Simulation summary

formula & space group & functional & free-carrier plasma frequency [eV] & root mean square (RMS) electron velocity on the Fermi surface [×10⁵ m/s] & ρ$_0$ × λ [×10⁻¹⁶ Ω m²] & min. plasma freq. [eV] & largest intraband plasma frequency [eV] & ρλ along the most favorable axis [×10⁻¹⁶ Ω m²] \\
\hline
Mo$_3$Ga$_8$ & C2/m, monoclinic & r²SCAN & 0.88 & 2.77 & 198 & 0.71 & 1.05 & 172 \\
Ta5VW6 & Immm & r²SCAN & 6.86 & 6.07 & 7.29 & 6.27 & 7.67 & 6.01 \\